When lanthanum zirconate pyrochlore (under biaxial strain of +1.2% in the (111) plane) is calculated with r2SCAN+SOC, the ΔE vs. the undeformed cell is 4.037 meV atom⁻¹ and the average in-plane normal stress (+ tensile, − compressive) is 3.679 GPa. We ran HISS on Au$_4$MnNb$_5$ in P4/mmm and found that its N(E) within ~0.2 eV of E$_F$ is 0.506 states/eV per atom. When Ga$_2$AuAgTe$_8$ in P$\bar{1}$ is calculated with HISS (remark: doubtful: it relaxed to a cell whose proportions differ from the given one's by over 8%), the V/N is 29.6 Å3/atom. When ordered BaMg$_2$Zn$_{0.5}$Cd$_{0.5}$Au in P4mm is calculated with HSEsol, the V/N is 26.0 Å3/atom. We ran MACE-MPA-0 (machine-learned potential) on CoPt$_2$RuGe$_2$ in P$\bar{6}$m2 and found that its V/N is 14.1 Å3/atom. When Mo4IrRhCu2 in P4/mmm (-4.5% biaxial strain in the (001) plane) is calculated with r2SCAN, the N(E) within ~0.2 eV of E$_F$ is 0.857 states/eV per atom, the ΔE vs. the undeformed cell is 82.40 meV atom⁻¹ and the average in-plane normal stress (+ tensile, − compressive) is -23.26 GPa. We ran r2SCAN on SnBaAs in P2$_1$/m and found that its V/N is 32.8 Å3/atom. When ZnV$_2$O in Cmcm is calculated with r2SCAN, the V/N is 11.1 Å3/atom. When MoSi2-type AlCr$_2$ (at 6 GPa) is calculated with HSEsol, the N(E) within ~0.2 eV of E$_F$ is 0.457 states/eV per atom and the average band velocity magnitude at E$_F$ is 5.038 10⁵ m/s. When Al$_5$Pt$_2$Ir$_3$ in P4/mmm (under biaxial strain of +1% in the (001) plane) is calculated with vdW-DF-C09, the theoretical bandgap energy is 0.00 eV. When ordered GaSe$_{0.5}$S$_{0.5}$ in R3m is calculated with rev-vdW-DF2, the harmonic mean of the directional hole effective masses is 0.298 m_0. We ran r2SCAN on IrLu$_3$O$_6$ in R$\bar{3}$ and found that its V/N is 13.3 Å3/atom. We ran r2SCAN+rVV10 on a sheet of ScCl3 and found that its valence band maximum below the vacuum level is 8.56 eV. When In$_2$PtCe in Cmcm is calculated with MS0, the net magnetic moment μ is 0.27 Bohr magnetons per atom. We ran PBEsol on NiTiSi$_4$ in F222 and found that its V/N is 13.0 Å3/atom. We ran PBEsol on D023 InPd$_3$ (under biaxial strain of -1% in the (110) plane) and found that its V/N is 15.5 Å3/atom.